With r2SCAN+rVV10, we obtain for a sheet of MnCl3 [P3212] (2 layers) (remark: not the ground state) a magnetization M of 1.00 μB/atom. With r2SCAN+rVV10, we obtain for TiVP₂Te₆ [No. 5] a magnetization M of 0.13 μB/atom. With PBEsol, we obtain for NaCl-type gadolinium monosulfide (110) (7.8 Å film) (remark: not the ground state) a magnetization M of 3.51 μB/atom. Calculations on a 2D sheet of TiVTe₄ [No. 10] (2 layers) with LDA (VWN) yield a magnetization M of 0.14 μB/atom. Calculations on a 2D sheet of InCr₂FeO₄Cl₄ with r²SCAN (remark: not the ground state) yield a magnetization M of 0.92 μB/atom. With PBEsol, we obtain for a (111)-cut slab of Ni (nickel) (about 14 Å thick) a magnetization M of 0.62 μB/atom. Calculations on Co₄PdPtNi₈ [No. 10] with r²SCAN yield a magnetization M of 0.99 μB/atom. Calculations on a 2D sheet of Cr₂MoS₆ [No. 12] (1 layer) with rev-vdW-DF2 yield a magnetization M of 0.12 μB/atom. With r²SCAN, we obtain for a (110)-oriented surface of EuS (europium sulfide) [No. 225] (6.1 Å film) a magnetization M of 3.50 μB/atom. Calculations on TiCrV₂O₈ [No. 12] with LDA yield a magnetization M of 0.17 μB/atom. With PBE, we obtain for L12 FePd₃ (111) (9.0 Å film) a magnetization M of 1.06 μB/atom. Calculations on a (101) film of LaFe2P2 (about 7 Å thick (on the ordered crystal's own axes), with N for the outermost P) with PBEsol yield a magnetization M of 0.12 μB/atom. With PBE, we obtain for a (111) film of Ni3Fe (about 10 Å thick) a magnetization M of 1.23 μB/atom. Calculations on a (111)-cut slab of Rh (rhodium) (about 11 Å thick, with Ni for the outermost Rh) with PBEsol yield a magnetization M of 0.27 μB/atom. Calculations on CePd₂Ga₂ [No. 129] with PBEsol yield a magnetization M of 0.12 μB/atom. With MS2, we obtain for Ta₄CrW₃N₈ [No. 156] a magnetization M of 0.15 μB/atom. With LDA, we obtain for Fe₂PBr [No. 99] a magnetization M of 1.10 μB/atom. Calculations on CoCu [No. 187] with PBEsol yield a magnetization M of 0.78 μB/atom. Calculations on RhCuF₈ (100) [No. 44] (6.2 Å film) with PBEsol yield a magnetization M of 0.19 μB/atom. Calculations on VFe₃N [No. 123] with optB88-vdW (remark: doubtful) yield a magnetization M of 0.67 μB/atom. Calculations on PdNi [No. 166] with LDA yield a magnetization M of 0.49 μB/atom. With LDA, we obtain for a 2D sheet of CrFeBr₆ [No. 146] (2 layers) (remark: not the ground state) a magnetization M of 1.00 μB/atom. With PBEsol, we obtain for Heusler ZrCo₂Sn (110) [No. 225] (4.4 Å film) a magnetization M of 0.00 μB/atom. With PBE+D2, we obtain for a 2D sheet of CdCl2-type nickel chloride (1 layer) a magnetization M of 0.67 μB/atom.